## LaAg3Zn2 in P6/mmm, spin-orbit: if heavy
DFT (r2SCAN) results
logarithmic mean energy of the phonons that couple in r2SCAN, with any correction for spin-orbit coupling: 8.5 meV
London penetration depth without defects in r2SCAN, with any correction for spin-orbit coupling: 51 nm
coherence length without defects in r2SCAN, with any correction for spin-orbit coupling: 642 nm
product of λ and the phonons' mean square energy: 57 meV²

## V2Zn in Fmmm, spin-orbit: if heavy
DFT (r2SCAN) results
logarithmic mean energy of the phonons that couple in r2SCAN, with any correction for spin-orbit coupling: 23.7 meV
London penetration depth without defects in r2SCAN, with any correction for spin-orbit coupling: 49 nm
coherence length without defects in r2SCAN, with any correction for spin-orbit coupling: 202 nm
spread of the superconducting gap over the Fermi surface in r2SCAN, with any correction for spin-orbit coupling: 56 %
product of λ and the phonons' mean square energy in r2SCAN, with any correction for spin-orbit coupling: 345 meV²
depairing current density without defects: 21 MA/cm²